DFT results

formula & system & theory & remark & adsorbate binding energy (negative = attractive) [eV] \\
\hline
Al(C2H5)3 adsorbed on Al-terminated RuAl(100) precovered with 1.9 dmbd per nm² & 1.61 nm² cell, dmbd: 2,3-dimethylbutadiene & rev-vdW-DF2 & this method missed its lab check on clean surfaces & -0.96 \\